Calculated properties

## alpha-WSnO4, (0 1 0) facet
r2SCAN+rVV10 results
semilocal electron affinity: 3.79 eV
semilocal ionisation energy: 5.16 eV

## chalcopyrite BeGeP2, (1 1 0) facet
r2SCAN+rVV10 results
semilocal electron affinity: 4.47 eV
semilocal ionisation energy: 5.57 eV

## tetragonal CdCuF4 [I4/mcm, tetragonal], (1 0 0) facet
r2SCAN+rVV10 results
semilocal electron affinity: 6.02 eV
semilocal ionisation energy: 8.13 eV

## orthorhombic CdTbCsTe3 [Cmcm, orthorhombic], (0 1 0) facet
r2SCAN+rVV10 results
remark: 4f levels left out
semilocal electron affinity: 1.06 eV
semilocal ionisation energy: 2.87 eV

## monoclinic ZnCu2GeTe2S2 [C2, monoclinic], (1 0 0) facet
r2SCAN+rVV10 results
remark: about 0.5 eV more on a face of like energy
semilocal electron affinity: 4.06 eV
semilocal ionisation energy: 4.64 eV

## tetragonal Ga2Te5 [I4/m, tetragonal], (1 1 0) facet
r2SCAN+rVV10 results
remark: about 0.6 eV more on a face of like energy
semilocal electron affinity: 4.02 eV
semilocal ionisation energy: 5.20 eV

## monoclinic Tl2TeO2F4 [C2/m, monoclinic], (0 0 1) facet
r2SCAN+rVV10 results
remark: the crystal distorts in a learned potential
semilocal electron affinity: 3.57 eV
semilocal ionisation energy: 7.27 eV

## zinc-blende BePo, (1 1 0) facet
r2SCAN+rVV10 results
semilocal electron affinity: 2.97 eV
semilocal ionisation energy: 4.86 eV

## orthorhombic HgYKSe3 [Cmcm, orthorhombic], (0 1 0) facet
r2SCAN+rVV10 results
semilocal electron affinity: 1.73 eV
semilocal ionisation energy: 3.43 eV

## fresnoite-type V3Rb2O8, (1 0 0) facet
r2SCAN+rVV10 results
remark: a learned potential puts a cut that couldn't be used 0.17 J/m² lower
semilocal electron affinity: 3.43 eV
semilocal ionisation energy: 4.66 eV

## tetragonal La3Si6N11 [P4bm, tetragonal], (1 1 0) facet
r2SCAN+rVV10 results
remark: a learned potential puts a cut that couldn't be used 0.34 J/m² lower
semilocal electron affinity: 0.10 eV
semilocal ionisation energy: 3.53 eV

## Bi2WO6 [C2/m], (20-1) surface
r2SCAN+rVV10 results
semilocal electron affinity: 4.44 eV
semilocal ionisation energy: 6.87 eV

## orthorhombic ordered CdTe0.75Se0.25 [Pmm2, orthorhombic], (0 1 0) facet
r2SCAN+rVV10 results
semilocal electron affinity: 4.55 eV
semilocal ionisation energy: 5.53 eV